Relaxed structures from a DFT study of interstitial Pd in Ge4SeS3 (P-1)

They can include metastable forms and reference structures, such as a clean host or a free molecule. Learned potentials proposed many of the starting structures, and made any amorphous part.

A periodic cell (Ge32PdS24Se8), relaxed in DD-RSH-CAM:
65
Lattice="2.3529 -11.3034 -0.0003 -11.5463 -0.0593 -0.0006 -3.515 2.8268 -10.6645" pbc="T T T"
Ge -6.852 -7.455 -9.437
Ge -1.036 -7.449 -9.363
Ge -10.269 -4.627 -9.357
Ge -4.506 -4.631 -9.381
Ge -8.027 -1.772 -9.436
Ge -2.221 -1.765 -9.428
Ge -5.743 1.04 -9.364
Ge -11.507 1.023 -9.333
S -9.243 -7.79 -9.18
S -13.936 0.58 -9.167
S -3.428 -7.84 -9.074
S -12.663 -5.081 -9.076
S -6.893 -5.044 -9.099
S -10.382 -2.171 -9.081
S -4.586 -2.209 -9.109
S -8.17 0.613 -9.011
S -5.19 0.637 -7.064
S -9.769 -5.011 -7.046
S -3.991 -5.008 -7.035
Se -7.458 -2.207 -6.969
S -11.506 1.035 -7.003
Se -6.326 -7.872 -6.939
Se -0.492 -7.85 -6.891
Se -1.681 -2.153 -6.932
Ge -9.5 -7.589 -6.778
Ge -4.962 -1.733 -6.765
Ge -3.844 -7.4 -6.724
Ge -7.404 -4.732 -6.743
Ge -1.621 -4.671 -6.723
Ge -10.661 -2.191 -6.68
Ge -2.644 0.92 -6.749
Ge -8.144 0.94 -6.627
Pd -10.151 -0.039 -5.503
Ge -4.153 -9.477 -3.97
Ge -7.701 -6.75 -3.991
Ge -1.917 -6.744 -3.979
Ge -11.126 -3.882 -3.964
Ge -5.294 -3.882 -4.004
Ge -3.092 -1.121 -3.997
Ge -10.016 -9.489 -3.889
Ge -8.748 -1.186 -3.861
Se -5.171 -6.408 -3.758
Se -6.328 -0.729 -3.762
Se -10.94 -6.405 -3.744
S -8.737 -3.505 -3.655
S -2.927 -3.516 -3.678
S -7.627 -9.137 -3.634
S -1.79 -9.145 -3.649
Se -12.156 -0.731 -3.649
S -4.646 -9.164 -1.61
S 1.106 -9.113 -1.552
S -8.081 -6.319 -1.599
S -2.305 -6.321 -1.602
S -5.775 -3.539 -1.624
S -0.019 -3.513 -1.6
S -9.246 -0.699 -1.605
S -3.498 -0.668 -1.603
Ge -7.023 -9.562 -1.284
Ge -1.283 -9.548 -1.285
Ge -4.678 -6.745 -1.25
Ge -8.153 -3.927 -1.255
Ge -2.423 -3.907 -1.309
Ge -10.459 -6.741 -1.234
Ge -11.62 -1.179 -1.16
Ge -5.842 -1.127 -1.234

A periodic cell (Ge32PdS24Se8, charge +1, atomic moments summing to 0.7 μB), relaxed in r2SCAN+rVV10 with forces of up to 0.11 eV/Å left:
65
Lattice="2.3529 -11.3034 -0.0003 -11.5463 -0.0593 -0.0006 -3.515 2.8268 -10.6645" pbc="T T T"
Ge -12.127 -7.45 -9.423
Ge -8.008 -1.8 -9.408
Ge -2.227 -1.785 -9.402
Ge -6.79 -7.485 -9.348
Ge -4.463 -4.658 -9.317
Ge -10.209 -4.636 -9.339
Ge -11.47 0.992 -9.323
Ge -5.821 1.097 -9.255
S -12.581 -5.088 -9.092
S -6.846 -5.061 -9.054
S -10.366 -2.233 -9.091
S -4.595 -2.205 -9.08
S -8.164 0.586 -9.051
S -9.274 -7.904 -9.026
S -3.939 -7.812 -8.956
S -13.833 0.552 -9.041
S -9.719 -5.055 -6.973
S -3.947 -4.984 -6.951
S -10.947 0.578 -6.974
S -5.179 0.64 -6.999
Se -0.666 -7.802 -6.933
Se -7.492 -2.203 -6.926
Se -1.705 -2.187 -6.941
Se -6.448 -7.822 -6.817
Ge -9.667 -7.461 -6.669
Ge -7.33 -4.727 -6.687
Ge -1.551 -4.703 -6.703
Ge -10.754 -1.83 -6.723
Ge -4.993 -1.777 -6.734
Ge -8.588 0.958 -6.652
Ge -2.799 0.99 -6.699
Ge -3.891 -7.38 -6.59
Ge -8.801 -1.183 -4.064
Ge -9.918 -9.532 -4.036
Ge -4.221 -9.476 -3.967
Ge -11.012 -3.933 -4.027
Ge -5.314 -3.846 -3.967
Ge -3.105 -1.098 -4.013
Ge -7.701 -6.753 -3.937
Ge -1.943 -6.655 -3.911
Se -12.113 -0.762 -3.847
Se -6.339 -0.705 -3.752
S -7.569 -9.177 -3.653
S -1.845 -9.075 -3.697
Se -10.953 -6.434 -3.675
Se -5.181 -6.368 -3.705
S -8.659 -3.569 -3.665
S -2.94 -3.47 -3.639
S -3.525 -0.578 -1.656
S -4.653 -9.173 -1.574
S 1.081 -9.184 -1.647
S -8.045 -6.373 -1.554
S -5.765 -3.52 -1.59
S 0.016 -3.497 -1.614
S -9.219 -0.71 -1.647
S -2.305 -6.257 -1.537
Ge -11.478 -1.231 -1.51
Ge -1.348 -9.458 -1.38
Ge -7.027 -9.576 -1.326
Ge -8.147 -3.941 -1.28
Ge -2.416 -3.834 -1.277
Ge -10.408 -6.809 -1.17
Ge -4.685 -6.735 -1.212
Ge -5.875 -1.102 -1.246
Pd 1.075 -11.199 -0.007
